Calculated properties

[MN15] In5AlAs3PSb2 [Pm] (remark: doubtful: it includes the strain energy of another functional's geometry): energy relative to the composition-weighted average of In5AlP4Sb2 and In5AlAs4Sb2 in their Pm forms = 1.707 meV per atom